DFT results

| crystal | space group | system | method | remark | result |
|---|---|---|---|---|---|
| AsGa3P2 | No. 12 | neutral vacant P site (Va_P) (next to 1 As and 3 Ga), 36-site supercell, all Δμ = 0 relative to the elemental phases | MS0 | doubtful: it includes the strain energy of another functional's geometry | E_f 2.75 eV |
| Cl2KTl(11-20) surface | No. 160 | 6.5-Å-thick slab | PBEsol | - | EA 1.91 eV |